Calculated properties

Nb₂BeGe (space group P2₁/m, No. 11) by r2SCAN -> modulus of the germanium nuclear quadrupole coupling e²Qq/h 6.35 MHz, highest NQR transition frequency for Ge 1.04 MHz
Nb₂InB (space group R3̄m, No. 166) by r2SCAN -> modulus of the indium nuclear quadrupole coupling e²Qq/h 450 MHz, highest NQR transition frequency for In 75.0 MHz, Vzz(B) 0.04 ×10²¹ V/m²
CuInAl₄S₈ (space group R3m, No. 160) by r2SCAN -> modulus of the indium nuclear quadrupole coupling e²Qq/h 0.797 MHz, highest NQR transition frequency for In 0.133 MHz
SrCa₁₀Mg₂ (space group Fmmm, No. 69) by r2SCAN -> modulus of the magnesium nuclear quadrupole coupling e²Qq/h 3.52 MHz, highest NQR transition frequency for Mg 1.05 MHz
CsRb₂LaBr₆ (space group P2₁/c, No. 14) by r2SCAN+rVV10 -> modulus of the rubidium nuclear quadrupole coupling e²Qq/h 8.51 MHz, highest NQR transition frequency for Rb 4.45 MHz, Vzz(La) 2.58 ×10²¹ V/m², EFG asymmetry parameter η at the La site 0.48, modulus of the lanthanum nuclear quadrupole coupling e²Qq/h 12.8 MHz, highest NQR transition frequency for La 2.69 MHz
CrTcF₆ (space group C2/m, No. 12) by r2SCAN+U -> modulus of the technetium nuclear quadrupole coupling e²Qq/h 55.1 MHz, highest NQR transition frequency for Tc 9.17 MHz
MnPdAl₂ (space group P4/mmm, No. 123) by r2SCAN -> modulus of the palladium nuclear quadrupole coupling e²Qq/h 83.9 MHz, highest NQR transition frequency for Pd 25.2 MHz, Vzz(Al) -0.56 ×10²¹ V/m², EFG asymmetry parameter η at the Al site 0.94, modulus of the aluminum nuclear quadrupole coupling e²Qq/h 1.98 MHz, highest NQR transition frequency for Al 0.529 MHz
ScHfMn₄ (space group F4̄3m, No. 216) by r2SCAN -> modulus of the hafnium nuclear quadrupole coupling e²Qq/h 479 MHz, highest NQR transition frequency for Hf 103 MHz, Vzz(Mn) 0.83 ×10²¹ V/m², EFG asymmetry parameter η at the Mn site 0.61, modulus of the manganese nuclear quadrupole coupling e²Qq/h 6.65 MHz, highest NQR transition frequency for Mn 1.88 MHz